Simulation summary

amorphous SiO2 with 4.1 OH per nm², reaction O-H* + O-SiF3* → (O)2SiF2* + HF (later ligand exchange; following O-H* + SiF4 → O-SiF3* + HF; the grafted Si is bonded to one O of the surface), 1.45 nm² cell; transition-state theory on ωB97M-V//r2SCAN+rVV10 (remark: r2SCAN+rVV10 missed its lab check on barriers; a higher saddle may lie on the way; one patch of a glass that a learned potential made); log₁₀ of the first-order rate constant for barrier crossing at 100 °C, in s⁻¹ -1.8; log₁₀ of the first-order rate constant for barrier crossing at 200 °C, in s⁻¹ 0.9; log₁₀ of the first-order rate constant for barrier crossing at 300 °C, in s⁻¹ 2.6; log₁₀ of the first-order rate constant for barrier crossing at 400 °C, in s⁻¹ 3.8